Calculated properties

Formula, Space group, System, Method, Remark, Isotropic ⁶⁹Ga hyperfine coupling a [MHz], Axial ⁶⁹Ga hyperfine coupling b (A∥ = a + 2b) [MHz]
wurtzite GaN, P63mc, "Li on Ga's site next to Mn on Ga's site, charge -2, spin 2, about Cs symmetry, nucleus: Ga with 4 N at 1.89 to 1.96 Å, 3.15 Å from the atom with the most spin, mean of 2 alike", HSE06, the isotropic part lacks core polarization, 33.4, 1.72